First-principles data

Nb4N3 in I4/mmm, Cl migration by the interstitial mechanism, on the way Cl takes a site of N and pushes that atom out; PBEsol on rescaled r²SCAN geometries (remark: not checked against measurements; the small cell strains the saddle, raising its energy; a lower path may have been missed); activation barrier for 3D migration neglecting zero-point vibrational energy: 3.90 eV; migration energy Em for three-dimensional diffusion including r2SCAN ZPE: 3.90 eV
TiAlN2 in #141, Cl hopping between interstitial positions, at rest Cl takes a site of N and pushes that atom out; r2SCAN (remark: not checked against measurements; the small cell strains the interstitial, raising its energy; the small cell strains the saddle, raising its energy; a lower path may have been missed); activation barrier for 3D migration neglecting zero-point vibrational energy: 3.95 eV; migration energy for three-dimensional diffusion including zero-point energy: 3.94 eV
ruthenium aluminide in #221, Br hopping between interstitial positions; r2SCAN (remark: not checked against measurements; the small cell strains the interstitial, raising its energy; the small cell strains the saddle, raising its energy); activation barrier for 3D migration neglecting zero-point vibrational energy: 0.83 eV; migration energy for three-dimensional diffusion including zero-point energy: 0.81 eV
titanium in #194, Ar hopping between interstitial positions; PBEsol on rescaled r²SCAN geometries (remark: not checked against measurements); activation barrier for 3D migration neglecting zero-point vibrational energy: 1.00 eV; migration energy Em for three-dimensional diffusion including r2SCAN ZPE: 0.98 eV
CoSi in P213, He migration by the interstitial mechanism; PBEsol on rescaled r²SCAN geometries (remark: not checked against measurements); activation barrier for 3D migration neglecting zero-point vibrational energy: 0.27 eV; migration energy Em for three-dimensional diffusion including r2SCAN ZPE: 0.25 eV
HfC in Fm-3m, Cl migration by the interstitial mechanism, at rest Cl takes a site of C and pushes that atom out; PBEsol on rescaled r²SCAN geometries (remark: not checked against measurements; a lower path may have been missed); activation barrier for 3D migration neglecting zero-point vibrational energy: 5.17 eV; migration energy Em for three-dimensional diffusion including r2SCAN ZPE: 5.16 eV
TiSi in Pnma, Br migration by the interstitial mechanism, at rest Br takes a site of Si and pushes that atom out; RPBE on rescaled r²SCAN geometries (remark: not checked against measurements; the lowest interstitial has a host atom off its site, which may take a high barrier to reach; in the undisturbed crystal it would dissolve less, bind to vacancies more strongly and perhaps move faster; the small cell strains the interstitial, raising its energy; the small cell strains the saddle, raising its energy; reaching this path from the most stable site may cost more); activation barrier for 3D migration neglecting zero-point vibrational energy: 1.63 eV; migration energy Em for three-dimensional diffusion including r2SCAN ZPE: 1.62 eV
MoSi2 in I4/mmm, S migration by the interstitial mechanism; r2SCAN (remark: not checked against measurements); activation barrier for 3D migration neglecting zero-point vibrational energy: 1.22 eV; migration energy for three-dimensional diffusion including zero-point energy: 1.18 eV